1. HfSi3C4 [No. 115]: evGW@r²SCAN theoretical min. direct gap 1.724 eV
2. magnesite (MgCO3) [R-3c], -3% uniaxial strain along [1-100]: GLLB-SC theoretical min. direct gap 8.879 eV
3. CsRbLiSb [No. 11]: HSE06 hybrid DFT theoretical min. direct gap 1.539 eV
4. CuPt-ordered GaAlAs2, at p = 2 GPa: DD-RSH-CAM theoretical min. direct gap 1.940 eV
5. In5Al3N8 [No. 8]: DSH theoretical min. direct gap 1.868 eV
6. Rb2BaThSe4 [No. 10]: HSE06 hybrid DFT theoretical min. direct gap 2.769 eV
7. Cs3RbLi2P2 [No. 6]: HSEsol theoretical min. direct gap 1.522 eV
8. K2HfCl2I4 [No. 12], uniaxial ε_[001] = +2.4%, ε_⊥ = 0: GW (G₀W₀@r²SCAN) theoretical min. direct gap 4.421 eV